Calculated properties

Formula	System	Functional	Remark	Result
the gas-phase abstraction Sb(N(CH3)2)3 + H → Sb(CH3NCH2)(N(CH3)2)2 + H2	-	PBE0-D3(BJ)//ωB97X-D3(BJ)	-	molar reaction enthalpy Δ_rH at T = 298 K -52.9 kJ mol⁻¹
gas-phase formation of Ga(C2H5)3 and Zn(C2H5)F from Ga(C2H5)2F and Zn(C2H5)2 via ligand exchange	-	PW6B95-D3(BJ)//ωB97X-D3(BJ)	not checked against measurements	molar reaction enthalpy Δ_rH at T = 298 K 15.7 kJ mol⁻¹
homogeneous gas-phase protolytic reaction between W(CH3)5Cl and HCl producing W(CH3)4Cl2 and CH4	-	CCSD(T)//ωB97X-D3(BJ)	the same calculation in ωB97M-V missed its lab check on transition metals' reaction enthalpies	molar reaction enthalpy Δ_rH at T = 298 K -132.0 kJ mol⁻¹
gas-phase protolysis Ru(Me-amd)2(CO)2 + (CH3)3CNH2 → Ru((CH3)3CNH)(Me-amd)(CO)2 + HMe-amd	HMe-amd: N,N'-dimethylacetamidine, Me-amd: N,N'-dimethylacetamidinate	ωB97M-V//ωB97X-D3(BJ) (ωB97X-V for some structures)	this method missed its lab check on transition metals' reaction enthalpies	molar reaction enthalpy Δ_rH at T = 298 K 112.8 kJ mol⁻¹; Gibbs free energy of reaction at 100 °C and 1 bar 106.3 kJ mol⁻¹; Gibbs free energy of reaction at 200 °C and 1 bar 103.8 kJ mol⁻¹; Gibbs free energy of reaction at 300 °C and 1 bar 101.1 kJ mol⁻¹; Gibbs free energy of reaction at 400 °C and 1 bar 98.3 kJ mol⁻¹
the gas-phase protolysis SiH3N(CH3)2 + H2O2 → SiH2(N(CH3)2)(OOH) + H2	-	PW6B95-D3(BJ)//ωB97X-D3(BJ)	-	molar reaction enthalpy Δ_rH at T = 298 K -96.9 kJ mol⁻¹
gas-phase ligand exchange Ni(CH2CHCH2)Cp + SiH2I2 → NiCpI + SiH2ICH2CHCH2	-	PBE0-D3(BJ)//ωB97X-D3(BJ)	not checked against measurements	molar reaction enthalpy Δ_rH at T = 298 K -28.3 kJ mol⁻¹
homogeneous gas reaction in which Ru(CH2CHCHCH2)(CO)2 oxidatively adds H2O to afford RuH(CH2CHCHCH2)(OH)(CO)2	-	PBE0-D3(BJ)//ωB97X-D3(BJ)	the same calculation in ωB97M-V missed its lab check on transition metals' reaction enthalpies; a species has a lower, rearranged form	molar reaction enthalpy Δ_rH at T = 298 K 20.4 kJ mol⁻¹
the gas-phase ligand exchange SiH(N(CH3)2)3 + Zn(C2H5)2 → Si(CH2CH3)(N(CH3)2)3 + ZnH(C2H5)	-	PW6B95-D3(BJ)//ωB97X-D3(BJ)	not checked against measurements	molar reaction enthalpy Δ_rH at T = 298 K -28.6 kJ mol⁻¹